- P-4m2 CdZnTe2(100) [zincblende (110)] on Ibam Ba2ZnAs2(010): r²SCAN+rVV10 with HSE06 band edges valence band discontinuity ΔEv (positive if higher in the film) -0.580 eV, conduction band discontinuity ΔEc (positive if higher in the film) -0.167 eV
- P4₂/mnm NiF₂ (100) covered by Fm3̄m CaF₂ (110): r²SCAN+rVV10 with HSE06 band edges valence band discontinuity ΔEv (positive if higher in the film) -0.875 eV, conduction band discontinuity ΔEc (positive if higher in the film) 2.63 eV
- Fddd Ag2SO4(001) on P63/mmc MoSe2(0001): r²SCAN+rVV10 with HSE06 band edges valence band discontinuity ΔEv (positive if higher in the film) -1.24 eV, conduction band discontinuity ΔEc (positive if higher in the film) 0.521 eV
- P3̄m1 Pr₂O₂Se (0001) covered by R3̄m B (011̄2): r²SCAN+rVV10 with HSE06 band edges (remark: 4f levels left out) valence band discontinuity ΔEv (positive if higher in the film) 1.86 eV, conduction band discontinuity ΔEc (positive if higher in the film) 0.906 eV
- P-1 HfZrO4(101) [baddeleyite (-101)] on Pm-3m KZnF3(110): r²SCAN+rVV10 with HSE06 band edges valence band discontinuity ΔEv (positive if higher in the film) 1.01 eV, conduction band discontinuity ΔEc (positive if higher in the film) 0.00267 eV
- P-3m1 Cs2PtC2(10-10) on R-3c InF3(01-12): r²SCAN+rVV10 with HSE06 band edges valence band discontinuity ΔEv (positive if higher in the film) 6.53 eV, conduction band discontinuity ΔEc (positive if higher in the film) 1.61 eV
- P4̄m2 Si₃Ge (110) [diamond structure (100)] covered by Fm3̄m CaO (100): r²SCAN+rVV10 with HSE06 band edges valence band discontinuity ΔEv (positive if higher in the film) -3.66 eV, conduction band discontinuity ΔEc (positive if higher in the film) 0.825 eV
- P6₃mc GaN (112̄0) covered by Fd3̄m MgSc₂S₄ (100): r²SCAN+rVV10 with HSE06 band edges valence band discontinuity ΔEv (positive if higher in the film) -0.776 eV, conduction band discontinuity ΔEc (positive if higher in the film) -1.37 eV
- Fm3̄m SnF₃ (100) covered by Pm3̄m SrTiO₃ (100): r²SCAN+rVV10 with HSE06 band edges valence band discontinuity ΔEv (positive if higher in the film) 0.337 eV, conduction band discontinuity ΔEc (positive if higher in the film) -0.298 eV
- Pnma LaScO3(100) on F-43m AlP(110): r²SCAN+rVV10 with HSE06 band edges valence band discontinuity ΔEv (positive if higher in the film) -2.20 eV, conduction band discontinuity ΔEc (positive if higher in the film) 1.37 eV
- I4₁/amd CaCrO₄ (110) covered by Pmn2₁ Cu₂HgSiSe₄ (110): r²SCAN+rVV10 with HSE06 band edges valence band discontinuity ΔEv (positive if higher in the film) 2.65 eV, conduction band discontinuity ΔEc (positive if higher in the film) 0.129 eV
- Fd3̄m Si (100) covered by I4/mmm Sr₃Ti₂O₇ (001): r²SCAN+rVV10 with HSE06 band edges valence band discontinuity ΔEv (positive if higher in the film) -3.03 eV, conduction band discontinuity ΔEc (positive if higher in the film) -0.692 eV
- P6₃/mmc MoTe₂ (0001) covered by Fm3̄m Mg₂Si (110), fit 2: r²SCAN+rVV10 with HSE06 band edges valence band discontinuity ΔEv (positive if higher in the film) 0.866 eV, conduction band discontinuity ΔEc (positive if higher in the film) 0.195 eV
- I4̄2d CuGaS₂ (101) covered by Fm3̄m SrF₂ (110): r²SCAN+rVV10 with HSE06 band edges valence band discontinuity ΔEv (positive if higher in the film) -4.55 eV, conduction band discontinuity ΔEc (positive if higher in the film) 2.33 eV
- Fm3̄m MgO (100) covered by P4̄m2 AlInAs₂ (001) [zincblende (100)]: r²SCAN+rVV10 with HSE06 band edges valence band discontinuity ΔEv (positive if higher in the film) 2.67 eV, conduction band discontinuity ΔEc (positive if higher in the film) -2.63 eV
- P-3m1 BaMg2Sb2(10-11) on P-3m1 La2O2S(01-11): r²SCAN+rVV10 with HSE06 band edges valence band discontinuity ΔEv (positive if higher in the film) 2.03 eV, conduction band discontinuity ΔEc (positive if higher in the film) -0.890 eV
- Fd3̄m Ge (100) covered by I4₁/a BaWO₄ (001): r²SCAN+rVV10 with HSE06 band edges valence band discontinuity ΔEv (positive if higher in the film) -4.80 eV, conduction band discontinuity ΔEc (positive if higher in the film) 0.740 eV
- Fm3̄m GeTe (110) covered by Pbam Bi₂Al₄O₉ (100): r²SCAN+rVV10 with HSE06 band edges valence band discontinuity ΔEv (positive if higher in the film) -2.68 eV, conduction band discontinuity ΔEc (positive if higher in the film) 0.898 eV
- Fm-3m YN(100) on Fm-3m CaO(100): r²SCAN+rVV10 with HSE06 band edges valence band discontinuity ΔEv (positive if higher in the film) 2.61 eV, conduction band discontinuity ΔEc (positive if higher in the film) -1.64 eV
- Fd3̄m Ge (111) covered by P6₃/mmc K₃Bi (0001): r²SCAN+rVV10 with HSE06 band edges valence band discontinuity ΔEv (positive if higher in the film) -0.221 eV, conduction band discontinuity ΔEc (positive if higher in the film) -0.722 eV
- P4̄m2 AlInP₂ (100) [zincblende (110)] covered by Fm3̄m Mg₂Sn (110): r²SCAN+rVV10 with HSE06 band edges valence band discontinuity ΔEv (positive if higher in the film) 1.37 eV, conduction band discontinuity ΔEc (positive if higher in the film) -0.773 eV
- Cc Ga2Se3(010) on F-43m ZnSe(110): r²SCAN+rVV10 with HSE06 band edges valence band discontinuity ΔEv (positive if higher in the film) -0.0774 eV, conduction band discontinuity ΔEc (positive if higher in the film) -0.363 eV
- P2₁/c SrBiO₃ (011) covered by Fm3̄m HfO₂ (111), fit 2: r²SCAN+rVV10 with HSE06 band edges valence band discontinuity ΔEv (positive if higher in the film) -2.69 eV, conduction band discontinuity ΔEc (positive if higher in the film) 1.65 eV
- R32 Ga₇Te₁₀ (011̄2) covered by P4̄m2 AlGaAs₂ (112) [zincblende (110)]: r²SCAN+rVV10 with HSE06 band edges valence band discontinuity ΔEv (positive if higher in the film) -0.301 eV, conduction band discontinuity ΔEc (positive if higher in the film) -0.0387 eV
- P4̄m2 Si₃Ge (110) [diamond structure (100)] covered by I4mm Pb₂ZrTiO₆ (100) [perovskite (110)], fit 2: r²SCAN+rVV10 with HSE06 band edges valence band discontinuity ΔEv (positive if higher in the film) -2.45 eV
- P63mc CdSe(10-10) on Pm-3m BaZrO3(100): r²SCAN+rVV10 with HSE06 band edges valence band discontinuity ΔEv (positive if higher in the film) 1.18 eV, conduction band discontinuity ΔEc (positive if higher in the film) -2.05 eV
- F-43m CdS(110) on Cmc21 BaMgF4(010), fit 2: r²SCAN+rVV10 with HSE06 band edges valence band discontinuity ΔEv (positive if higher in the film) 4.02 eV, conduction band discontinuity ΔEc (positive if higher in the film) -3.33 eV
- Fd-3m Si(110) on P4mm BaTiO3(100): r²SCAN+rVV10 with HSE06 band edges valence band discontinuity ΔEv (positive if higher in the film) 2.42 eV, conduction band discontinuity ΔEc (positive if higher in the film) 0.253 eV
- Pm-3m BaZrO3(100) on Fm-3m NaBr(100): r²SCAN+rVV10 with HSE06 band edges valence band discontinuity ΔEv (positive if higher in the film) -0.890 eV, conduction band discontinuity ΔEc (positive if higher in the film) -1.55 eV
- Cmc21 Sr2Nb2O7(010) on F-43m BeTe(110): r²SCAN+rVV10 with HSE06 band edges valence band discontinuity ΔEv (positive if higher in the film) -3.91 eV, conduction band discontinuity ΔEc (positive if higher in the film) -2.24 eV
- Fm3̄m NaF (100) covered by Fm3̄m SrO (100): r²SCAN+rVV10 with HSE06 band edges valence band discontinuity ΔEv (positive if higher in the film) 3.98 eV, conduction band discontinuity ΔEc (positive if higher in the film) -0.0813 eV
- Fd3̄m La₂Hf₂O₇ (110) covered by F4̄3m ZnSe (110): r²SCAN+rVV10 with HSE06 band edges valence band discontinuity ΔEv (positive if higher in the film) 2.09 eV, conduction band discontinuity ΔEc (positive if higher in the film) -1.47 eV